DFT results

* VSiF6 [R-3], (01-12) surface, ending in F over 2 F, from the bulk band edges: r2SCAN+U CBM depth below vacuum 1.96 eV